crystal; space group; case; method; remark; result
Al6C3N2; R-3m; Bi replacing Al (next to 3 C), 1 out of 18; GAM; doubtful: the moment doesn't fit the electron count, so bands are partly filled on this k-mesh; "computed largest gap near E_F 0.635 eV; computed HOMO-LUMO energy gap ΔE_HL 0.000 eV"
ordered Ga0.4Al0.6P0.5Sb0.5; Cm; -; DFT (LDA); doubtful: it includes the strain energy of another functional's geometry; heat of formation -0.24 eV per atom
FrMnBr3; P63/mmc; (10-10) surface, 19.8 Å film; r2SCAN+rVV10; not the ground state; maximum site-projected spin moment 4.610 μB
(0 0 1)-oriented MgSi2O5 surface; Cmcm; 14.4 Å slab; DFT-PBEsol; -; computed E_gap 3.30 eV
ordered Ga0.5Al0.5As0.5Sb0.5; Pmm2; neutral missing Sb atom (next to 2 Al and 4 Ga), supercell of 24 atoms; mBEEF; -; density of states within about 0.4 eV of the Fermi energy 0.386 states/eV per atom
Sc4AgAl3; Pmmm; Zr replacing Sc (next to 8 Al), 1 out of 16; PET-MAD-S 1.6 (machine-learned potential); -; ΔE_sub 0.26 eV
Cs2SrPb2Se4; C2/m; -; MACE-MPA-0 (machine-learned potential); -; cell volume per atom 39.0 Å³ per atom
Ba4SnPbBi5; Pm; -; PET-OMat-S (machine-learned potential); -; heat of formation -0.64 eV per atom
HfO2; -; thin (100)-oriented layer, film thickness ~7 Å; DFT-r2SCAN; -; computed smallest valence-to-conduction band gap at the same k-point 4.364 eV
RuFe2Al3; P4/mmm; neutral Fe-on-Ru antisite, supercell of 24 atoms; DFT-r2SCAN; -; "average outward displacement of the defect's nearest neighbors 0.050 Å; max. displacement of host atoms 0.101 Å"
Pt3Pd3Ge2Si; P3; -; DFT-HSE06; -; density of states within about 0.4 eV of the Fermi energy 0.150 states/eV per atom
Al2BiSbO8; Cmmm; (010) surface, 9.8 Å film; DFT-HSE06; -; ionization energy 8.81 eV
GaAl6N7; Imm2; C replacing N (site 1 of 4), 7.14% C doping; DFT-r2SCAN; -; "computed largest gap near E_F 2.046 eV; computed HOMO-LUMO energy gap ΔE_HL 0.646 eV"
La2FeIn8; P4/mmm; K replacing La, 1 out of 8; DFT-r2SCAN; not the ground state; "density of states within about 0.4 eV of the Fermi energy 0.498 states/eV per atom; spin polarization near E_F -11.08 %; maximum site-projected spin moment 2.626 μB"
NbSe2; Cm; -; BEEF-vdW; -; density of states within about 0.4 eV of the Fermi energy 0.741 states/eV per atom
Rb3AuI2; I4/mmm; (100) surface, 7.6 Å film; DFT-r2SCAN; -; ionization energy 4.85 eV